Simulation summary

Compound & Space group & Case & Functional & Computed energy band gap [eV] \\
\hline
tetragonal Zr$_3$Sb$_4$ & I4/mmm, #139 & - & HSE06 hybrid DFT & 0.00 \\
triclinic ZrSnPt$_2$Se$_8$ & P1, #1 & - & r2SCAN meta-GGA & 0.70 \\
monoclinic HfSi$_3$S$_8$ & C2/m, #12 & - & HSE06@PBE & 1.18 \\
monoclinic Na$_4$GaCl$_5$ & C2/m, #12 & (001) in-plane biaxial strain of +2%, no out-of-plane cell relaxation & HSE06 hybrid DFT & 4.75 \\